{"compound": "Pd2Al3", "space_group": "#164", "system": "free-standing 0.63 nm diameter [0001] nanowire, 10 atoms per repeat, as Al6Pd4", "method": "r²SCAN", "mean relative bond-length change Δd/d0 on relaxing the ideal bulk-truncated structure [%]": -2.0, "maximum internuclear distance across the wire [Å]": 4.7}